Computed values

orthorhombic AlCuSiO₄ (Imma, no. 74) was studied in PBEsol+D3(BJ) (remark: doubtful: the gap is so narrow that the bands may be inverted), where its electron effective mass m* equals 0.37 m_e.